Computed values

With r2SCAN+rVV10, we obtain for NiCp2 adsorbed on α-cristobalite SiO2(101) with 4.9 single silanols per nm² (intact molecule, surface coverage 0.61 nm^-2) an E_def,surf of 0.18 eV, an E_def(adsorbate) of 0.01 eV, an interaction energy of the deformed adsorbate and surface of -0.89 eV and a non-local dispersion part of the adsorption energy of -0.37 eV.
Calculations on W(NtBu)2(NMe2)2 adsorbed on Si(100)-(2×1), with one OH and one H on each dimer, and every OH on the same side of the row (intact molecule, surface coverage 0.42 nm^-2) with r2SCAN+rVV10 yield an E_def,surf of 0.28 eV, an E_def(adsorbate) of 0.15 eV, an interaction energy of the deformed adsorbate and surface of -1.37 eV and a non-local dispersion part of the adsorption energy of -0.60 eV.
With r2SCAN+rVV10, we obtain for Ti(OiPr)4 adsorbed on hydroxylated monoclinic HfO2(-111), with 2.3 terminal OH, 2.3 bridging OH and 2.3 H2O per nm² (intact molecule, surface coverage 0.57 nm^-2) (remark: a bond of the surface opens) an E_def,surf of 1.97 eV, an E_def(adsorbate) of 2.26 eV, an interaction energy of the deformed adsorbate and surface of -6.81 eV and a non-local dispersion part of the adsorption energy of -1.30 eV.
With r2SCAN+rVV10, we obtain for InMe2Cl adsorbed on hydroxylated α-Al2O3(0001), with 15.3 bridging OH per nm² (intact molecule, surface coverage 0.73 nm^-2) an E_def,surf of 0.59 eV, an E_def(adsorbate) of 0.63 eV, an interaction energy of the deformed adsorbate and surface of -2.92 eV and a non-local dispersion part of the adsorption energy of -0.44 eV.